VS2, nanosheet, under an in-plane biaxial strain of -2.4% by PW91 -> mean in-plane stress, positive in tension -2.899 N/m
Ga3AlAs3Sb [Cm], shear strain of +5.4% between the [010] and [100] directions by PBEsol -> mean distance to the nearest neighbour 2.469 Å, shortest distance from As to its first shell of neighbours 2.433 Å
CoNi2Cu [P4mm], -3% biaxial strain parallel to (001), zero out-of-plane strain by PBE -> mean distance to the nearest neighbour 2.418 Å, shortest distance from Co to its first shell of neighbours 2.418 Å, longest distance from Co to its first shell of neighbours 2.523 Å
MnFeGe [P63/mmc] by PBEsol -> volume 11.7 Å³/atom